Calculated properties

orthorhombic Y6AgAl5 (Cmmm)
functional: r²SCAN
Re(ε) at 633 nm: -0.94
imaginary part of the dielectric constant at a wavelength of 633 nm: 27